Crystal  Case  Functional  Remark  Core-level Al 2p3/2 binding-energy shift (relative to the substrate's own line) [eV]
bare, unpassivated (0001) surface of the α polymorph of Al2O3  surface Al atom (bonded to 3 O, and to F of the adsorbate; 0.2 Å above the adsorbate-free surface's top heavy atom) beside intact adsorbed SF6, surface coverage 0.73 nm⁻²  PBEsol ΔSCF on r2SCAN+rVV10 geometries  its lab check passed, but had no case like this  0.44